Calculated properties

compound & symmetry & system & method & remark & E_vac − EF [eV] \\
\hline
cubic GaCoRhNb & F-43m & (110)-oriented surface, 8.6 Å film & DFT (PBEsol) & - & 4.5 \\
orthorhombic Ti5C4O & Immm & (001)-oriented surface, 7.6 Å film & r2SCAN meta-GGA & - & 3.6 \\
Mg2Au3Bi & P4/mmm & (101) surface, 9.5 Å film & optB88-vdW & - & 4.2 \\
tetragonal Al4Co5Ta & P4/mmm & (101)-oriented surface, 8.2 Å film & r2SCAN meta-GGA & - & 4.2 \\
orthorhombic Al2Ga3P4Sb & Imm2 & (010)-oriented surface, 5.9 Å film & HISS & - & 5.1 \\
tetragonal Pd2Nb & I4/mmm & (100)-oriented surface, 6.7 Å film & mBEEF & - & 4.3 \\
rhombohedral CuCo4 & R-3m & (10-11)-oriented surface, 8.5 Å film & r2SCAN meta-GGA & - & 4.5 \\
hexagonal CuMgCa & P-62m & (10-10)-oriented surface, 13.0 Å film & r²SCAN+D3(BJ)-ATM & - & 2.9 \\
cubic SnCu3 & Pm-3m & (311)-oriented surface, 10.3 Å film & MS-B86bl & - & 4.3 \\
tetragonal CrV7 & I4/mmm & (100)-oriented surface, 10.4 Å film & vdW-DF-C09 & - & 4.5 \\
tetragonal RuCr4 & I4/m & (100)-oriented surface, 12.8 Å film & r2SCAN meta-GGA & - & 4.3 \\
VSn2 & P6422 & (0001) surface, 4.9 Å film & DFT-LDA & - & 4.5 \\
tetragonal CuYbAs2 & P4/nmm & (100)-oriented surface, 3.9 Å film & r²SCAN+SOC & doubtful & 4.5 \\
rhombohedral VMgN2 & R-3m & (11-20)-oriented surface, 8.7 Å film & r²SCAN+D3(BJ)-ATM & - & 3.3 \\
tetragonal Mn4WNb5 & P4/mmm & (101)-oriented surface, 6.0 Å film & r2SCAN meta-GGA & doubtful: the cells may be in different spin or electronic states, so their differences needn't come from the stated change & 4.0 \\
rhombohedral Sn4AuPd2 & R-3m & (10-11)-oriented surface, 7.5 Å film & vdW-DF-cx & - & 4.4 \\
orthorhombic Pt2Ca2Ge & Fdd2 & (100)-oriented surface, 7.3 Å film & r2SCAN meta-GGA & - & 3.5 \\
Mg2Co3Ga & P63/mmc & (10-10) surface, 8.4 Å film & r2SCAN meta-GGA & doubtful & 3.8 \\
CoNiAl6 & R3m & (11-20) surface, 5.5 Å film & r²SCAN+rVV10 & - & 4.3 \\
CrP2 & - & thin (100)-oriented layer, about 7 Å thick & WC & - & 4.7 \\
tetragonal Co5Mn & P4/mmm & (110)-oriented surface, 5.2 Å film & HSE06 hybrid DFT & doubtful & 4.2 \\
RhRuTaGe & - & thin (100)-oriented layer, about 8 Å thick, with Ir for the outermost Rh & r2SCAN meta-GGA & - & 4.7 \\
hexagonal GaNi2La & P6_3/mmc & (10-10)-oriented surface, 7.2 Å film & HSEsol & - & 3.3 \\
rhombohedral CoLa2Si & R3m & (11-20)-oriented surface, 10.1 Å film & r2SCAN meta-GGA & - & 2.9 \\